formula, symmetry, functional, remark, net magnetic moment μ [μB/atom]
Y2NiSnSe6, P21/m, r2SCAN+rVV10, -, 0.00
CrSi2O2N3, Imm2, r2SCAN+rVV10, -, 0.00
Tc5V5O24, "C2, #5", HSE06 hybrid DFT, -, 0.00
Be2SiO4, "I-4, #82", r2SCAN meta-GGA, -, 0.00
RuInSrO5, "P-1, #2", r2SCAN meta-GGA, -, 0.00
Cu4La4O9, "Pm, #6", r2SCAN+U, -, 0.00
SnLu2O4, "C2/c, #15", r2SCAN+rVV10, -, 0.00
Zn2Ag2SiO5, "P6_3, #173", r2SCAN meta-GGA, -, 0.00
MnTi6Ge, "P-4m2, #115", r2SCAN meta-GGA, -, 0.05
MgNi2Pd9Te2, C2/m, r2SCAN meta-GGA, the magnetic order is undecided, 0.16
HfGaSbO6, "P312, #149", r2SCAN+rVV10, -, 0.00
Cu2NiSiO6, R3, r2SCAN+U, -, 0.20
Mo3WN6, "P-31m, #162", r2SCAN meta-GGA, -, 0.00
InBiS2, "P2_1/m, #11", r2SCAN+rVV10, -, 0.00
AlNi2Co7, "P2/m, #10", r2SCAN meta-GGA, -, 1.42
IrMnSi, "Pnma, #62", r2SCAN meta-GGA, -, 0.00
Mo16YO44, "P1, #1", r2SCAN+U, -, 0.02
SmLaSiO5, "I4/mmm, #139", r2SCAN meta-GGA, 4f moments left out, 0.00
Y4O5, "P-3m1, #164", r2SCAN meta-GGA, -, 0.00
perovskite ScErO3, -, HSE06 hybrid DFT, 4f moments left out, 0.00
VSe5, "Cmcm, #63", r2SCAN+rVV10, -, 0.00
TmB13C, "Ima2, #46", r2SCAN meta-GGA, 4f moments left out, 0.00
FeScGeSe5, Pmn21, r2SCAN+rVV10, -, 0.00
Mg2NF, "P-3m1, #164", r2SCAN meta-GGA, -, 0.00
Ca5Cu6O12, P2/c, r2SCAN+U, -, 0.00
Ni3Co2La, "Pmma, #51", r2SCAN meta-GGA, -, 0.71
Al2AgLiS4, "I-4, #82", r2SCANh, -, 0.00
Ir3Te, P4/nmm, r2SCAN meta-GGA, -, 0.00
Ga3La5Ba, "P4bm, #100", r2SCAN meta-GGA, the magnetic order is undecided, 0.06
SrCuSb2O5, R-3, r2SCAN meta-GGA, -, 0.00
AuGeN, "C2/m, #12", r2SCAN meta-GGA, -, 0.00
Cd5MnO11H7F2, "P3m1, #156", r2SCAN+rVV10, -, 0.00